{"compound": "SbGaSe2Te", "system": "sheet, two layers, turned 180°, Se over Sb", "method": "PBE+D3(BJ)", "remark": "doubtful", "work function Φ [eV]": 4.18}
{"compound": "TaS2", "system": "sheet", "method": "LDA", "work function Φ [eV]": 6.24}